We ran HSE06 on r2SCAN geometries on an O atom (bonded to 2 In and 1 Zn; 3.77 Å from the defect) at an O vacancy (charge 0; the missing O was bonded to 4 In; nearest metals In at 1.9 Å, In at 2.1 Å, In at 2.2 Å, In at 2.4 Å and Zn at 3.5 Å) in indium zinc oxide (amorphous, 1 In per 1 Zn) (remark: such values missed their lab check; a learned potential made the glass; it may ionize in a larger cell) and found that its ¹⁷O quadrupole coupling constant (C_Q) is -3.50 MHz.

When an O atom (bonded to 2 In and 1 Zn; 3.59 Å from the defect) at an O vacancy holding one H (charge -1; as H on metal; the missing O was bonded to 1 In, 2 Ga and 1 Zn; nearest metals Ga at 1.8 Å, Ga at 2.1 Å, In at 2.3 Å, Zn at 2.4 Å and In at 3.7 Å) in InGaZnO<sub>4</sub> (amorphous) is calculated with LAK on r2SCAN geometries (remark: such values missed their lab check; a learned potential made the glass; metals trap two of the electrons, and in HSE06 such forms are almost never as stable as charge +1), the ¹⁷O quadrupole coupling constant (C_Q) is 4.38 MHz.

We ran r²SCAN on an O atom (bonded to 3 In; to 4 In without the defect; 3.55 Å from the defect) at interstitial H (charge -1; as H on metal; nearest metals In at 1.8 Å, In at 2.2 Å, In at 2.8 Å, In at 3.4 Å and In at 3.5 Å) in In<sub>2</sub>O<sub>3</sub> (amorphous) (remark: such values missed their lab check; a learned potential made the glass; usually not the lowest form at this charge) and found that its ¹⁷O quadrupole coupling constant (C_Q) is 3.26 MHz and its quadrupole asymmetry parameter η is 0.21.

We ran r²SCAN on an O atom (bonded to 3 Ga; 3.93 Å from the defect) at interstitial H (charge +1; as a hydroxyl; nearest metals Zn at 2.5 Å, In at 2.5 Å, Ga at 2.5 Å, Zn at 2.6 Å and In at 2.7 Å) in amorphous In-Ga-Zn oxide (In:Ga:Zn = 1:3:2) (remark: such values missed their lab check; a learned potential made the glass) and found that its ¹⁷O quadrupole coupling constant (C_Q) is 5.28 MHz and its quadrupole asymmetry parameter η is 0.33.

We ran HSE06 on r2SCAN geometries on an O atom (bonded to 2 In and 1 Ga; 2.67 Å from the defect) at interstitial H (charge -1; as H on metal; nearest metals In at 1.9 Å, In at 1.9 Å, Ga at 2.5 Å, Ga at 2.6 Å and In at 3.2 Å) in indium gallium oxide (amorphous, 2 In per 1 Ga) (remark: such values missed their lab check; a learned potential made the glass; usually not the lowest form at this charge; includes a lasting rearrangement of the glass) and found that its ¹⁷O quadrupole coupling constant (C_Q) is 4.73 MHz.

When an O atom (bonded to 2 In and 1 Zn at 1.90 to 2.15 Å) in amorphous phase of In-Ga-Zn-O with 3:1:1 cation stoichiometry (pristine, quenched model 4) is calculated with r²SCAN (remark: such values missed their lab check; a learned potential made the glass), the ¹⁷O quadrupole coupling constant (C_Q) is 4.79 MHz and the quadrupole asymmetry parameter η is 0.63.

When an O atom (neighbours Zn at 1.87 Å (which has 3 O), Ga at 1.87 Å (5 O), In at 2.08 Å (5 O); 2.66 Å from the defect) at an O vacancy holding one H (charge +1; as H on metal; the missing O was bonded to 3 In and 1 Zn; nearest metals Zn at 2.0 Å, In at 2.2 Å, In at 2.5 Å, In at 2.5 Å and In at 3.6 Å) in amorphous phase of In-Ga-Zn-O with 3:1:2 cation stoichiometry is calculated with LAK on r2SCAN geometries (remark: such values missed their lab check; a learned potential made the glass), the ¹⁷O quadrupole coupling constant (C_Q) is 5.20 MHz and the quadrupole asymmetry parameter η is 0.63.

We ran r²SCAN on an O atom (bonded to 2 Ga and 1 Zn; 3.24 Å from the defect) at an O vacancy (charge +2; the missing O was bonded to 2 Ga and 1 Zn; nearest metals Zn at 2.7 Å, Ga at 2.7 Å, Ga at 3.1 Å, Zn at 3.7 Å and Ga at 3.8 Å) in gallium zinc oxide (amorphous, 1 Ga per 1 Zn) (remark: such values missed their lab check; a learned potential made the glass) and found that its ¹⁷O quadrupole coupling constant (C_Q) is 6.82 MHz and its quadrupole asymmetry parameter η is 0.43.

We ran LAK on r2SCAN geometries on an O atom (bonded to 4 Zn at 1.89 to 1.96 Å) in amorphous Ga-Zn oxide (Ga:Zn = 1:5) (defect-free, quenched sample 1) (remark: such values missed their lab check; a learned potential made the glass) and found that its ¹⁷O quadrupole coupling constant (C_Q) is -1.20 MHz.

We ran LAK on r2SCAN geometries on an O atom (bonded to 1 In and 3 Zn at 2.01 to 2.13 Å) in amorphous In-Ga-Zn oxide (In:Ga:Zn = 2:1:1) (defect-free, quenched sample 1) (remark: such values missed their lab check; a learned potential made the glass) and found that its ¹⁷O quadrupole coupling constant (C_Q) is -3.15 MHz.

When an O atom (bonded to 1 In and 3 Zn; 2.64 Å from the defect) (the lower in coupling of 2 such) at an O vacancy holding one H (charge -1; as H on metal; the missing O was bonded to 2 In and 2 Zn; nearest metals Zn at 1.9 Å, Zn at 2.0 Å, In at 2.2 Å, In at 2.4 Å and Zn at 3.3 Å) in indium zinc oxide (amorphous, 1 In per 2 Zn) is calculated with HSE06 on r2SCAN geometries (remark: such values missed their lab check; a learned potential made the glass; it may ionize in a larger cell; metals trap two of the electrons, and in HSE06 such forms are almost never as stable as charge +1), the ¹⁷O quadrupole coupling constant (C_Q) is 2.51 MHz.

We ran r²SCAN on an O atom (bonded to 2 Ga and 1 Zn; 3.71 Å from the defect) at interstitial H (charge -1; as a hydroxyl; nearest metals Ga at 2.4 Å, Ga at 2.4 Å, Ga at 2.5 Å, Ga at 2.5 Å and Ga at 2.6 Å) in gallium zinc oxide (amorphous, 2 Ga per 1 Zn) (remark: such values missed their lab check; a learned potential made the glass; metals trap two of the electrons, and in HSE06 such forms are almost never as stable as charge +1) and found that its ¹⁷O quadrupole coupling constant (C_Q) is 4.20 MHz and its quadrupole asymmetry parameter η is 0.67.